First-principles data

Compound & System & Method & Remark & ν$_⊥$(F) (lower of two modes perpendicular to the path, fixed host) [cm⁻¹] & Wavenumber ν̃ of the higher of two localised F modes across the path in a static lattice [cm⁻¹] \\
\hline
the transition state for diffusion of F into the Ru/Si-terminated CsCl-type RuSi(110) surface & the most weakly bound atom of an adsorbed layer of 9.6 F atoms/nm² (7 per cell), with the others left on the surface, between its most stable site up to 2.15 Å deep and that 2.15 to 4.3 Å deep & rev-vdW-DF2 & the saddle leads to a state with a displaced host atom & 296 & 559 \\